Computed values

Ga₄SeS₃, two-dimensional (2D) nanosheet, in-plane uniaxial ε = -1.6%, ⊥ shortest lattice translation; LDA (remark: doubtful); harmonic mean of the directional hole effective masses: 4.311 m₀
Ge₅Si₃ (space group R3m, No. 160); LAK; harmonic mean of the directional hole effective masses: 0.139 m₀
GaAlAs2 (space group P3m1); r2SCAN; harmonic mean of the directional hole effective masses: 0.203 m₀
Mg3InAlO6 (space group R3m), at 10 GPa; PBEsol; harmonic mean of the directional hole effective masses: 3.764 m₀